Simulation summary

crystal & symmetry & case & functional & remark & result \\
\hline
SrCaZr2O6 & Fm-3m & - & PBEsol & without LO-TO splitting & maximum zone-center phonon frequency (no LO-TO splitting) 867 cm⁻¹ \\
TiNbRu2 & No. 123 & -0.75% axial strain in the [110] direction & PET-OMat-S (machine-learned potential) & - & strain energy 0.531 meV per atom; uniaxial stress (+ tensile, − compressive) -1.476 GPa \\